Crystal, Symmetry, Case, Functional, Remark, Result
low-density amorphous InGaZnO4 (5.53 g/cm³), -, "O atom (of a hydroxyl; neighbours Ga at 1.98 Å (which has 5 O), Zn at 2.04 Å (5 O), Ga at 2.26 Å (5 O); H at 0.967 Å; 0.97 Å from the defect) at interstitial H (charge +1; as a hydroxyl; nearest metals Zn at 2.4 Å, Ga at 2.6 Å, Ga at 2.6 Å, In at 3.1 Å and Zn at 3.2 Å)", r²SCAN with a full core hole, such values missed their lab check; a learned potential made the glass, shift of the onset of the O K-edge absorption (relative to the same atom without the defect) 1.14 eV; shift of the centroid of the O K-edge absorption (relative to the same atom without the defect) 0.70 eV
otherwise H-passivated (110) surface of Si, -, "band of the bend of SiH bonded to three Si (2 modes per cell) at the reacting site after the step GeH4(g) → GeH3* + H* (at two bonded surface atoms (bare Si and bare Si)), 1.3 nm² cell", r²SCAN+rVV10, the product may have lower forms, harmonic wavenumber (intensity-weighted mean) 631 cm-1; harmonic wavenumber with D in place of H 482 cm-1
reaction Ru(C2H5)Cp(CO)2(g) + 5 NH3(g) → Ru(s) + C2H4(g) + 5 HCN(g) + 2 CO(g) + 8 H2(g), -, -, ωB97M(2) with measured sublimation enthalpies, the same calculation in ωB97M-V missed its lab check, reaction enthalpy at 298 K 10.37 eV
bare W(110) substrate, -, "ordered monolayer of the thiol C11H24OS (R-SH → RS* + ½ H2, R = 11-hydroxyundecyl), 4.72 molecules per nm², 1 per cell", r²SCAN+rVV10 on rev-vdW-DF2 geometries, this kind of calculation missed its lab check; such changes were mostly too negative, change in work function on coating -3.11 eV
hexagonal Co, P6_3/mmc, "diffusion of interstitial N, ferromagnetic", PBEsol on rescaled RPBE geometries, the same calculation in RPBE missed its lab check on diffusivities, migration barrier for diffusion in three dimensions (without zero-point energy) 1.36 eV; migration barrier for diffusion in three dimensions (with zero-point energy from RPBE) 1.34 eV
substitutional N on the O site in amorphous Ga-Zn-O (Ga:Zn = 1:5), -, "at an O site originally bonded to Zn at 1.85 Å, Zn at 1.94 Å, Zn at 2.02 Å, Zn at 2.44 Å", HSE06 (relaxed in HSE06), "a learned potential made the glass; not checked against measurements, and a related check on crystals missed; one site in one model; includes a lasting rearrangement of the glass", effective correlation energy U -0.03 eV
methylated amorphous SiO2 with 2.8 × 10¹⁴ Si-CH3/cm² and 1.4 × 10¹⁴ OH/cm² (SiOCH model), -, "reaction O-H* + AlEt3 → O-AlEt2* + C2H6 (AlEt3 = triethylaluminium) at a full inhibitor layer of (dimethylamino)trimethylsilane (bound by SiMe3(NMe2) + H* → SiC3H9* + C2H7N; 0.7 per nm²), 1.45 nm² cell, gas at 10 Pa", transition-state theory on r²SCAN+rVV10, not checked against measurements; one patch of a glass that a learned potential made; the slab may have a lower form; with estimated vibrations, "log10 of the net rate per site in s⁻¹, ignoring competing reactions (150 °C) -7.6; log10 of the net rate per site in s⁻¹, ignoring competing reactions (250 °C) -6.6; log10 of the net rate per site in s⁻¹, ignoring competing reactions (350 °C) -5.9"
polar orthorhombic (Pca21) HfO2, -, (101) film at -2% biaxial strain, DFT-r2SCAN, not checked against measurements, mean static permittivity (at fixed strain) 20.6; static permittivity normal to the film (at fixed strain) 21.4; mean optical permittivity 4.72; static permittivity along the long axis a (at fixed strain) 18.7; static permittivity along b (at fixed strain) 21.3; static permittivity along the polar axis c (at fixed strain) 21.8
Mo((CH3)3CN)2(CH3NCH2)(N(CH3)2) adsorbed on Mo(110), -, -, rev-vdW-DF2, -, net Bader charge on the adsorbate -1.60 e; work function change on adsorption (one adsorbate per 1.75 nm²) -1.18 eV; highest harmonic wavenumber of the adsorbate 3069 cm-1
CuAl2 (θ phase) (211) twin boundary with Cl on Cu sites, -, one solute atom per 0.74 nm², RPBE, not checked against measurements; the solute relaxes over 1 Å off that site, segregation energy from a substitutional site in bulk CuAl2 (negative if bound) (most stable site) -0.67 eV
bare W(110) versus amorphous SiO2 with 4.1 OH per nm², -, "initial uptake of HfCl4 after the inhibitor C6H6 (100 Pa; a layer with a one-molecule gap in each cell wherever it stays), precursor at 10 Pa", transition-state theory on rev-vdW-DF2//r²SCAN+rVV10 (no better than guessing on published processes), "this method missed its lab check on sticking probabilities; first steps on ideal surfaces, not a film's selectivity; one patch of a glass that a learned potential made; the slab has a lower form; this approach missed its lab check on selectivity; uptake on W(110) may be too high", log10 of the uptake rate on W(110) over that on SiO2 (150 °C) 0.1; log10 of the uptake rate on W(110) over that on SiO2 (250 °C) 0.4; log10 of the uptake rate on W(110) over that on SiO2 (350 °C) 1.0
the transition state of the gas-phase silylation MoI4 + SiH4 → Mo(SiH3)I3 + HI, -, triplet path, ωB97X-D3(BJ), -, magnitude of the imaginary frequency 513 cm-1; total Hirshfeld charge on the first reactant's atoms 0.02 e; net spin population on the first reactant's atoms 1.99
Cu2O(100) model of Cu native oxide with 5.6 bridging OH nm⁻² compared with amorphous SiO2 with 4.1 OH nm⁻², -, "initial uptake of MoOCl4 with no inhibitor, precursor at 10 Pa", transition-state theory on rev-vdW-DF2//r²SCAN+rVV10 (no better than guessing on published processes), "this method missed its lab check on sticking probabilities; first steps on ideal surfaces, not a film's selectivity; one patch of a glass that a learned potential made; the slab has a lower form; this approach missed its lab check on selectivity; uptake on oxidised Cu may be too high", log10 of the uptake rate on oxidised Cu over that on SiO2 (250 °C) 2.3; log10 of the uptake rate on oxidised Cu over that on SiO2 (400 °C) 2.9; log10 of the uptake rate on oxidised Cu over that on SiO2 (550 °C) 3.2
step Al(CH3)2Cl(ad) + [Co(tmeda)Cl2](ad) → Al(CH3)2Cl2(ad) + [Co(tmeda)Cl](ad) at the Al/Co-terminated (110) face of CoAl, -, tmeda: tetramethylethylenediamine, harmonic transition-state theory on r²SCAN+rVV10//rev-vdW-DF2, "the same calculation in rev-vdW-DF2 missed its lab check on barriers; the energy of spin polarization is rev-vdW-DF2's; close to its periodic image, so may depend on the cell's size; may be too high, as its change with spin is borrowed; only an estimate, as no saddle converged; the slab's lower magnetic state isn't used; further bonds break past the saddle", "log10 of the forward rate constant in s⁻¹ (200 °C, per site at unit coverages) 6.2; log10 of the forward rate constant in s⁻¹ (300 °C, per site at unit coverages) 7.0; log10 of the forward rate constant in s⁻¹ (400 °C, per site at unit coverages) 7.6"
Cu_5 cluster on 1L-WSe2, -, unreacted with the surface, rev-vdW-DF2, the same calculation in r2SCAN+rVV10 missed its lab check; the flat form isn't level, energy of the heaped or upright form less the flat-lying form -0.01 eV
EtOH adsorbed on amorphous Al2O3 with 7.2 OH per nm², -, "coverage 0.90 per nm², intact", r²SCAN+rVV10, "not checked against measurements; one small patch, and a learned potential made the glass; the surface is metastable, as it has a lower form", adsorption energy (negative if bound) -1.16 eV